Calculations on Nb1 O4 Ti1 [P21/c, no. 14] with DFT (PBE) (remark: doubtful) yield a magnetic moment per atom of 0.00 μB/atom.
With DFT (PBE), we obtain for Ag1 Ni1(11-20) [P-6m2, no. 187] (8.2 Å slab) (remark: doubtful) a magnetic moment per atom of 0.20 μB/atom.
Calculations on a (0001) film of VSi2 (about 8 Å thick) with PW91 yield a magnetic moment per atom of 0.21 μB/atom.
With DFT-LDA, we obtain for MnNiP [Pnma] a magnetic moment per atom of 0.71 μB/atom.
With optB86b-vdW, we obtain for a slab cut parallel to the (311) plane of Al (~11 Å thick, outermost Al replaced by Ti) a magnetic moment per atom of 0.20 μB/atom.
Calculations on As1 Co3 Mn3 P2 [P-62m, no. 189] with DFT-LDA yield a magnetic moment per atom of 0.97 μB/atom.
In experiments on Co (P63/mmc), the saturation moment per atom is 1.72 μB (from saturation magnetisation). With DFT (PBEsol), we obtain for α-Co [P63/mmc, no. 194] a magnetic moment per atom of 1.58 μB/atom.
Calculations on Cr1 Mn1 Te2(10-10) [P-3m1, no. 164] (7.1 Å slab) with DFT (PBE) yield a magnetic moment per atom of 1.90 μB/atom.
In the lab, MnAlGe (P4/nmm) shows a saturation moment per atom of 0.567 μB (Cu2Sb type, spontaneous moment). Calculations on Cu2Sb-type MnAlGe [P4/nmm] with DFT (PBEsol) yield a magnetic moment per atom of 0.58 μB/atom.
Calculations on Cr1 Hf1 N3 Ti1(010) [Imm2, no. 44] (8.6 Å slab) with DFT (r2SCAN) yield a magnetic moment per atom of 0.40 μB/atom.
With DFT (PBE), we obtain for the (11-20) surface of CoAg [P-6m2] (8.1 Å film) a magnetic moment per atom of 0.85 μB/atom.
Calculations on FeAl [R-3m] with DFT (r2SCAN) yield a magnetic moment per atom of 0.38 μB/atom.
Calculations on Co1 Cu1(11-20) [R-3m, no. 166] (7.4 Å slab) with AM05 yield a magnetic moment per atom of 0.80 μB/atom.
Calculations on the (11-20) surface of NiPt [P-6m2] (8.0 Å film) with DFT (r2SCAN) yield a magnetic moment per atom of 0.68 μB/atom.
Calculations on Co2 Fe3 Ni1 [P4/mmm, no. 123] with vdW-DF yield a magnetic moment per atom of 2.05 μB/atom.
Calculations on Cu3Au-type Ni3Pt(111) (6.3 Å slab) with revPBE yield a magnetic moment per atom of 0.70 μB/atom.